Simulation summary

Cs substituting for Rb in RbBe2F5 (C2) (12.5% Cs) was studied in HSE06, where its computed widest DOS gap near the Fermi level EF equals 9.272 eV and its computed occupied-unoccupied gap equals 9.272 eV.

Within HSE06, the (001) surface plane of orthorhombic HfZr5In6 (Immm) (slab thickness = 13.2 Å) (remark: doubtful: it includes the strain energy of another functional's geometry) is found to have a surface energy σ of 1.4 J m⁻².

Within r²SCAN, the Mn_Fe defect in monoclinic FeCo2AlC (P2/m) (substitution level 1/6) is found to have a unit cell dimension a of 3.736 Å, a b-axis lattice constant of 3.760 Å, a lattice parameter c of 3.758 Å, an average distance from the dopant site to its 2 nearest neighbors of 1.874 Å and a ΔV_atom/V_atom of 0.274 %.

Within r2SCAN+rVV10, an atomically thin sheet of rhombohedral PbSnSe2 (R3m) (2L) (remark: doubtful) is found to have a WF of 5.3 eV.